## pseudomorphic Si₀.₅Ge₀.₅ layer on the Si(001) substrate, Ge atom (bonded to 1 Si at 2.41 Å and 2 Ge at 2.46 to 2.53 Å; 2.0 Å from the defect's centre; 2.0 Å into the Si0.5Ge0.5 from the interface) at a Si vacancy (charge -1; spin moment 1 μB; 0.7 Å into the Si0.5Ge0.5 from the interface) in a stack
HSE06 ΔSCF results
remark: atoms' shifts narrowly missed their lab check; one small model of the interface; the mean of any spin-split line
Ge 2p core-level shift relative to the mean binding energy inside defect-free Si₀.₅Ge₀.₅: -0.77 eV

## reaction Al(CH3)2(Cp)* → Al(CH3)(Cp)* + CH3* on Al-terminated D023-ZrAl3(110)
harmonic transition-state theory on r²SCAN+rVV10//rev-vdW-DF2 results
remark: the same calculation in rev-vdW-DF2 missed its lab check on barriers; the saddle has no imaginary mode on a rigid slab
log10 of the forward rate coefficient in s⁻¹ at 200 °C: 12.2
log10 of the forward rate coefficient in s⁻¹ at 300 °C: 12.3
log10 of the forward rate coefficient in s⁻¹ at 400 °C: 12.3
log₁₀(k_−1/s⁻¹), reverse step, per site with θ = 1 for each reacting adsorbate, T = 300 °C: 11.3
log10 of the reactive sticking coefficient at 300 °C: 0.0

## CF₃C(O)CC(CF₃)O on Rh(100)
r²SCAN+rVV10//rev-vdW-DF2 results
remark: the same calculation in rev-vdW-DF2 missed its lab check
E_f (vs. H₂O(g), CH₄(g), HF(g), H₂(g)): 8.36 eV

## β-ZrF₄(100) with one ZrF₄ adunit, reaction Zr* + 4 F* + 2 THF(g) → ZrF4(THF)2(g) at the added Zr atom (originally bonded to 6 F), 1.54 nm² cell
ωB97M-V//r²SCAN+rVV10 results
remark: not checked against measurements
overall energy of reaction per atom etched: 0.07 eV